crystal  system  method  smallest C-Si-O angle [degrees]  largest C-Si-O angle [degrees]  O-Si-O angle [degrees]
gaseous SiMe3(acac)⁻  doublet, anion of: (acetylacetonato)trimethylsilane  ωB97X-D3(BJ)  84  176  90